Calculated properties

Calculations on GaW2Si3 [No. 99] with vdW-DF3-opt1 yield a DOS near EF (about ±0.4 eV) of 0.323 states/eV per atom.
With HSE06+D3, we obtain for a sheet of In6Ga2TeSe7 [Cm] (1 layer) a calculated band gap Eg of 2.3 eV.
With r2SCAN+rVV10, we obtain for AlIrMn2 [No. 216] a cell volume per atom of 14 Å³ per atom.
With r2SCAN+D3(BJ), we obtain for the (100) surface of Cs3AuGe4 [Pmmn] (14.2 Å film) a VBM depth below vacuum of 2.5 eV.
Calculations on Au substituting for Zr in La2Zr2O7 [Fd-3m] (1 in 8) with GGA-PBEsol yield a total spin magnetic moment of the cell of 1 μB and a highest spin moment of any atom of 0.337 μB.
Calculations on a (100)-oriented surface of Sn2Cu [No. 62] (slab thickness = 10.7 Å) with GGA-PBEsol yield a DOS near EF (about ±0.2 eV) of 0.428 states/eV per atom.
With GGA-PBEsol, we obtain for a neutral Nb-on-Mo antisite (site 1 of 3) in NbMo7 [R-3m] (32-atom cell) a DOS near EF (about ±0.4 eV) of 0.531 states/eV per atom.
With PET-MAD-S 1.6 (machine-learned potential), we obtain for the neutral B vacancy in Pd7B3 [No. 186] (40-atom simulation cell, Pd-rich chemical potentials) an E_f of -0.2 eV.
Calculations on a Re substitutional on Li in NbLiO2 [No. 194] (1/8 substitution) with WC (remark: doubtful: it includes the strain energy of another functional's geometry) yield a ΔE_sub of 9.1 eV.
Calculations on Al5Ti2Zr [No. 12] with GGA-PBEsol (remark: doubtful: it relaxed to a cell whose proportions differ from the given one's by over 8%) yield a DOS near EF (about ±0.4 eV) of 0.530 states/eV per atom.
Calculations on a Sn substitutional on Ga (5-fold site) in Ga3Fr2 [No. 69] (1/18 substitution) with r²SCAN yield a ΔE_sub of 0.4 eV.
With r²SCAN, we obtain for Na substituting for Sn in Ca2SnO4 [Pbam] (1 in 4) a calculated maximum gap around the Fermi energy of 2.887 eV and a calculated highest occupied to lowest unoccupied eigenvalue gap of 0.096 eV. In the lab, undoped Ca2SnO4 (Pbam) shows a band gap of 5.05 eV.
With GGA-PBEsol, we obtain for a (10-10)-oriented surface of Ni3LaSi2 [No. 194] (slab thickness = 6.8 Å) a specific surface energy of 2.0 J m-2.
Calculations on a (010)-oriented surface of NiLa5Te2 [No. 55] (slab thickness = 6.3 Å) with HSE yield a DOS near EF (about ±0.2 eV) of 0.947 states/eV per atom.
With optB86b-vdW, we obtain for pyrite-type GeN2 a calculated maximum gap around the Fermi energy of 2.537 eV and a calculated highest occupied to lowest unoccupied eigenvalue gap of 2.537 eV.
With HSE, we obtain for Zn2Li2Rb2TeS3 [No. 5] an enthalpy of mixing ΔH_mix from the I-4m2 end members RbLiZnTe2 and RbLiZnS2 of 22.91 meV atom⁻¹.
With SevenNet-l3i5 (machine-learned potential), we obtain for a (001)-oriented surface of Sn6Ru4Sc [No. 121] (slab thickness = 4.9 Å) a specific surface energy of 1.0 J m-2.
With r²SCAN, we obtain for AuMg2 [No. 12] a length of lattice vector a of 4.855 Å, a length of lattice vector b of 4.850 Å, a c lattice constant of 5.293 Å, a crystal density of 7.355 g/cm3, a ⟨dNN⟩ of 2.823 Å and an Au–neighbour distance averaged over the 8 closest atoms of 2.825 Å.
Calculations on Cd5ZnRu [No. 71] with LDA (remark: doubtful: it includes the strain energy of another functional's geometry) yield an enthalpy of mixing ΔH_mix from the Fm-3m end members RuZn6 and RuCd6 of 42.01 meV atom⁻¹.
Calculations on a (11-20)-oriented surface of Hf2CSe [No. 160] (slab thickness = 6.8 Å) with GGA-PBEsol yield an electron work function of 3.8 eV.
Calculations on the neutral Cl vacancy (4-fold site) in a sheet of ZnLiCl3 (supercell of 40 atoms) with GGA-PBEsol (remark: doubtful) yield a CBM depth below vacuum of 4.0 eV.
Calculations on a neutral O vacancy (2-fold site) in NaInGe2O6 [C2/c] (40-atom cell, from the pure elements) with SevenNet-0+D3(BJ) (machine-learned potential) yield an E_f of 3.9 eV.
Calculations on the (101) surface of FeIn2Se4 [I-42m] (5.1 Å film) with r2SCAN+rVV10 (remark: doubtful: it includes the strain energy of another functional's geometry) yield a specific surface energy of 0.4 J m-2.
With r²SCAN, we obtain for the (100) surface of InAlSe2 [P-1] (14.8 Å film) (remark: doubtful: it includes the strain energy of another functional's geometry) a specific surface energy of 0.5 J m-2.